C3GePb4 [Amm2, no. 38]
functional: PBE+D3
calculated band gap: 0.00 eV

SnSi5C6 [R3]
functional: PBE+D3(BJ)
calculated band gap: 2.56 eV

magnesium titanium hafnium oxide (Mg2TiHfO6) [R3, no. 146], with the lattice vectors of Mg2TiGeO6
functional: PBEsol0
calculated band gap: 6.41 eV

InI [Cmcm], +1.6% uniaxial strain along [010], other dimensions held
functional: HSE06@PBE
calculated band gap: 1.73 eV

GeO4Zr [P-4m2, no. 115], pressurized to 4 GPa
functional: HSE06@PBE
calculated band gap: 2.61 eV

indium gallium nitride (InGa5N6) [P31m, no. 157]
functional: DFT-LDA
calculated band gap: 1.52 eV

yttrium tantalate [P-4m2, no. 115], pressurized to 4.5 GPa
functional: HSE06@PBE
calculated band gap: 4.33 eV
lab value: YTaO4 (phase not stated): optical gap 5.1 eV (undoped, absorption and luminescence spectra)

cadmium zinc aluminum oxide (CdZn2Al2O6) [R3m, no. 160]
functional: DFT (PBE)
calculated band gap: 0.69 eV